Co1 Ni3 (space group #139) was studied in GAM, where its heat of formation equals 0.00 eV atom⁻¹.
Within PET-MAD-S 1.6 (machine-learned potential), In1 Ir2 W1 (space group #123) (remark: without LO-TO splitting) is found to have a top zone-centre optical mode of 185 cm⁻¹.